Calculated properties

## Nb2VW (Fm-3m), (110) surface, 6.7 Å film
DFT (r2SCAN) results
surface energy σ: 2.6 J m-2

## WCrB (Immm), neutral W vacancy, 30-atom cell, from the pure elements
N12 results
remark: doubtful: it includes the strain energy of another functional's geometry
defect formation energy: 4.5 eV

## Mn2BiTe (P-6m2)
DFT (r2SCAN) results
remark: doubtful: it relaxed to a cell whose proportions differ from the given one's by over 8%
DOS within ~0.4 eV of EF: 0.416 states/eV per atom
spin polarization near EF: 21.76 %
largest single-site spin moment (m_max): 4.446 μB

## Cu6Zn6In (C2/m)
MS-B86bl results
DOS within ~0.4 eV of EF: 0.209 states/eV per atom